First-principles data

compound, symmetry, functional, minimum optical phonon frequency ω_min at the Γ point (imaginary modes negative) [cm-1]
CdP2, Pna21, DFT-PBEsol, 56.19